First-principles data

[PBEsol] ordered NaSi0.75Ge0.25 in Pmm2, -1% isotropic strain within the (010) plane: average volume per atom = 23.4 Å³/atom
[PBEsol] Ba6 Ni1 Zn1 in P-31c: average volume per atom = 47.5 Å³/atom
[PBEsol] Ca3 Fe2 Mg1 O9 in P-3m1: average volume per atom = 10.6 Å³/atom
[PBEsol] FeMnPt3Ni in P4mm, at 2 GPa (remark: not the ground state): average volume per atom = 13.3 Å³/atom
[PBEsol] Mn1 Nb1 Sb1 in P4/nmm: average volume per atom = 17.0 Å³/atom
[rev-vdW-DF2] B4 In2 P1 Sb5 in P3m1, +1.5% isotropic strain within the (0001) plane: average volume per atom = 22.2 Å³/atom
[PET-MAD-S 1.6 (machine-learned potential)] Cd6 Mg1 S6 Se2 Zn1 in Fmm2, +3.6% isotropic strain within the (010) plane: average volume per atom = 26.0 Å³/atom
[HSE06] SiTe2 in Pa-3: average volume per atom = 25.3 Å³/atom